Computed values

Q: What does r2SCAN+rVV10//rev-vdW-DF2 give for SiF$_{4}$* → SiF$_{3}$* + F* on Ir(211) precovered with 16.4 Si/nm² (periodic surface cell of 1.09 square nanometres) (remark: the same calculation in rev-vdW-DF2 missed its lab check on clean surfaces' barriers; the surface itself rearranges; the layer rearranges into a lower form than its reference; the layer is metastable)?
A: The forward barrier E$_{a}$,fwd, referenced to the adsorbed reactant is 0.96 eV and the reverse reaction barrier with respect to separately adsorbed products is 1.76 eV.

Q: What does RPBE//rev-vdW-DF2 give for MoOCl* → MoCl* + O* on Mo(111)?
A: The forward barrier E$_{a}$,fwd, referenced to the adsorbed reactant is 0.73 eV.

Q: What does r2SCAN+rVV10//rev-vdW-DF2 give for *CH$_{3}$CH(CH$_{3}$)NCHCHNC(CH)CH$_{3}$ → *CH$_{3}$C(CH)NCHCHNC(CH$_{3}$)CH$_{3}$ + *H on the Al/Ni-terminated NiAl(110) facet (remark: the same calculation in rev-vdW-DF2 missed its lab check)?
A: The forward barrier E$_{a}$,fwd, referenced to the adsorbed reactant is 1.01 eV.

Q: What does rev-vdW-DF2 give for *CH$_{2}$C(NH)NH$_{2}$ → *CH$_{2}$C(N)NH$_{2}$ + *H on the Ni/Si-terminated NiSi(111) facet (remark: this method missed its lab check)?
A: The forward barrier E$_{a}$,fwd, referenced to the adsorbed reactant is 1.12 eV.

Task: estimate the optB88-vdW//rev-vdW-DF2 result for the reaction NHNH* → NHN* + H* on Rh(211) (remark: the same calculation in rev-vdW-DF2 missed its lab check).
Answer: forward barrier E$_{a}$,fwd, referenced to the adsorbed reactant 1.07 eV and transition-state energy relative to the gas-phase reactant -1.46 eV

Q: What does optB88-vdW//rev-vdW-DF2 give for the reaction Ru(EtCp)(dmpd)* → Ru(CH3C(CH)CHC(CH2)CH3)(EtCp)* + H* on Ru(0001) precovered with 0.6 (EtCp) per nm² (1.59 nm² cell, dmpd: 2,4-dimethylpentadienyl) (remark: the same calculation in rev-vdW-DF2 missed its lab check on clean surfaces' barriers)?
A: The forward barrier E$_{a}$,fwd, referenced to the adsorbed reactant is 0.54 eV and the difference in gas-referenced transition-state energy between the covered and clean surfaces (covered − clean) is 0.14 eV.

Q: What does optB88-vdW//rev-vdW-DF2 give for the reaction MoO(OH)Cl2* → MoOCl2* + OH* on Mo/N-terminated β-Mo2N(001) (remark: the same calculation in rev-vdW-DF2 missed its lab check)?
A: The forward barrier E$_{a}$,fwd, referenced to the adsorbed reactant is 1.15 eV.

Task: estimate the RPBE//rev-vdW-DF2 result for the reaction BC* → B* + C* on Si-terminated MnP-type RhSi(011) (axes b < a < c) (remark: only an estimate, as no saddle converged).
Answer: forward barrier E$_{a}$,fwd, referenced to the adsorbed reactant 1.83 eV

Task: estimate the r2SCAN+rVV10//rev-vdW-DF2 result for SiHCl$_{2}$* → SiCl$_{2}$* + H* on C49 TiSi$_{2}$(021) (Si-terminated, a < c < b setting) (remark: the same calculation in rev-vdW-DF2 missed its lab check).
Answer: forward barrier E$_{a}$,fwd, referenced to the adsorbed reactant 0.57 eV

Task: estimate the optB88-vdW//rev-vdW-DF2 result for the breakup of adsorbed Al(CH$_{3}$CH(CH$_{2}$)CH$_{3}$)I into surface-bound AlI and CH$_{3}$CH(CH$_{2}$)CH$_{3}$ fragments on the Al/Sc-terminated (111) face of Al$_{3}$Sc (remark: the same calculation in rev-vdW-DF2 missed its lab check).
Answer: forward barrier E$_{a}$,fwd, referenced to the adsorbed reactant 1.24 eV